Calculations on Al4GeS7 (Pmn21) (at 300 K) with r2SCAN meta-GGA yield a frequency below which heat is carried in 100 nm grains (50%) of 146 cm-1 and a frequency below which heat is carried in 100 nm grains (90%) of 363 cm-1.